Calculated properties

With LAK on r2SCAN geometries, we obtain for iodine-doped cubic ZnS (space group F-43m), 3.12% S-site substitution, 8.0×10²⁰ cm⁻³ (periodic array of neutral dopants, at the undoped r2SCAN lattice, no spin-orbit coupling) (remark: the same calculation in HSE06 missed its lab check; the sampled k-points may miss some valleys) a height of the Fermi level above the valence band top of 4.081 eV, an energy upshift ΔE of the fundamental absorption edge of 1.007 eV, an electron optical effective mass of 0.464 m_e and an unscreened Drude plasma energy of 1.54 eV. With r2SCAN+rVV10 on rescaled rev-vdW-DF2 geometries, we obtain for interstitial S in the subsurface of Al/Rh-terminated RhAl(110) (1.3 S atoms/nm², most stable site 2.15 to 4.3 Å deep) (remark: the same calculation in rev-vdW-DF2 missed its lab check on pure metals; metastable, as a structure with a displaced host atom lies lower) an energy of absorption of sulfur with respect to gaseous H2S minus H2 (negative when exothermic) of 5.24 eV and an E − E(S on surface) of 6.80 eV.